{"compound": "cubic Al3Co", "space_group": "#221", "method": "PW91", "density of states within about 0.2 eV of the Fermi level [states/eV per atom]": 0.356, "mean Fermi velocity [10⁵ m/s]": 5.627}
{"compound": "1T-NbSe2", "method": "DFT (LDA)", "density of states within about 0.2 eV of the Fermi level [states/eV per atom]": 0.546, "mean Fermi velocity [10⁵ m/s]": 5.177}
{"compound": "monoclinic HfO2 (010)", "space_group": "#14", "system": "10.3 Å film", "method": "optB88-vdW", "ionization potential [eV]": 3.8}
{"compound": "ecandrewsite (ZnTiO3)", "system": "neutral oxygen self-interstitial (O(i)), 40-atom cell, from the pure elements", "method": "DFT (r2SCAN)", "formation energy [eV]": 1.9}
{"compound": "rhombohedral ScAgS2 (11-20)", "space_group": "#160", "system": "7.4 Å film", "method": "DFT (PBE)", "ionization potential [eV]": 5.7}
{"compound": "hexagonal BP", "space_group": "#194", "system": "isolated sheet, 2 layers", "method": "hybrid DFT (HSE06)", "ionization potential [eV]": 5.5}
{"compound": "orthorhombic ordered Mo0.5W0.5Si2", "space_group": "#65", "system": "neutral antisite molybdenum on the tungsten sublattice (Mo(W)), 36-atom cell", "method": "DFT (PBEsol)", "density of states within about 0.4 eV of the Fermi level [states/eV per atom]": 0.123}
{"compound": "Mg3ZnO4", "space_group": "Pmmm", "method": "DFT (PBEsol)", "lattice constant a [Å]": 2.993, "lattice constant b [Å]": 4.225, "lattice constant c [Å]": 5.974, "density [g/cm³]": 4.446, "mean distance to the nearest neighbour [Å]": 2.105, "mean distance from Mg to its 6 nearest neighbours [Å]": 2.109}
{"compound": "B2 NiMn", "space_group": "#221", "system": "neutral antisite nickel on the manganese sublattice (Ni(Mn)), 32-atom cell, Ni-rich", "method": "DFT (PBE)", "formation energy [eV]": -0.1}
{"compound": "YInSc8Ga2N12", "space_group": "C2/m", "method": "DFT (PBEsol)", "mean electron effective mass [electron masses]": 0.25}
{"compound": "SiO2", "system": "(110) thin film, about 11 Å thick, with Se for the outermost O", "method": "hybrid DFT (HSE06)", "ionization potential [eV]": 7.2}
{"compound": "Zn3S2Se", "space_group": "Cm", "system": "neutral Zn vacancy (site 1 of 6), 36-atom cell, from the pure elements", "method": "DFT (PBEsol)", "formation energy [eV]": 3.8}